DFT results

| Crystal | Space group | Case | Functional | Remark | Result | measured |
|---|---|---|---|---|---|---|
| Ti3VWN5 | #160 | - | HSEsol | - | volume 9 Å³/atom | - |
| strontium orthovanadate (Sr3V2O8) | #5 | - | LDA | doubtful: it includes the strain energy of another functional's geometry | energy of formation -3.4 eV/atom | - |
| NiAu | #166 | - | r2SCAN | doubtful | net moment 0.3 μB/atom | - |
| NaCaTlGe | #216 | - | rev-vdW-DF2 | - | longitudinal speed of sound in a polycrystal 3.367 km/s; transverse speed of sound in a polycrystal 1.986 km/s; elastic Debye temperature 224.1 K | - |
| Ti4GaC3 | P63/mmc | - | PBEsol | - | energy of formation -0.9 eV/atom | - |
| AgIn8Bi2 | C2/m | -2.4% biaxial strain in the (100) plane | PBEsol | - | volume 26 Å³/atom | - |
| WV2S2Se4 | #8 | - | r²SCAN+D3(BJ) | - | density of states within about 0.2 eV of the Fermi level 0.423 states/eV per atom | - |
| wurtzite lithium bromide | #186 | - | HSE06@PBE | - | calculated smallest direct gap 6.064 eV | LiBr (NaCl structure, Fm-3m): band gap = 7.6 eV |